HSE06 hybrid DFT gives TaPd₂In (space group P4/mmm) an electronic density of states near the Fermi level (within about 0.2 eV) of 0.408 states/eV per atom and an average vF of 5.166 10⁵ m/s.
r2SCAN meta-GGA gives AuHg₂GaSe₃S (space group Cm) a formation energy from the elements of -0.3 eV atom⁻¹.
DFT-LDA predicts that Sc₄P₃S (space group Cmmm) (biaxial ε∥ = +1.6%, (100) plane) has a volume of 18 Å3/atom.
HSE06 hybrid DFT predicts that 8H-ZnS (biaxial ε∥ = -1.2%, (11-20) plane) has a (11-20) out-of-plane strain of 1.032 %.
DFT (PBEsol) predicts that La10Ag8ZnCu (space group I4/mmm) has an electronic density of states near the Fermi level (within about 0.4 eV) of 1.065 states/eV per atom.
DFT-LDA gives C₁₈H₁₂P₄ (space group P-1) (at 1 GPa) a CBM effective mass of 0.96 m0.
HSE06 hybrid DFT predicts that C₁₀H₁₀FeN₄O₁₀ (space group P-1) (at 3 GPa) has a CBM effective mass of 2.41 m0.
DFT (PBEsol) gives MgSc₄Ag₂Zn (space group R-3m) a formation energy from the elements of -0.2 eV atom⁻¹.
HSE06+D3 predicts that Ga₅Al₃Te₃Se₅ (space group P3m1) (at 2 GPa) has a calculated Eg^dir of 1.435 eV.
DFT-LDA predicts that a nanosheet of ordered GeS₀.₅Se₀.₅ (remark: without LO-TO splitting) has a highest phonon wavenumber at q = 0 (without LO–TO splitting) of 308 cm⁻¹.
r2SCAN+D3(BJ) gives C₄Cl₄S₃ (space group P-1) a calculated Eg^dir of 2.079 eV.
DFT (PBEsol) predicts that Fe₅Ni₄Si₃ (space group Imm2) (Imm2-ordered, unlike-pair fraction 67%) has an electronic density of states near the Fermi level (within about 0.4 eV) of 0.872 states/eV per atom, a spin polarization near the Fermi level of -44.98 % and a max. atomic spin moment ms of 2.580 μB.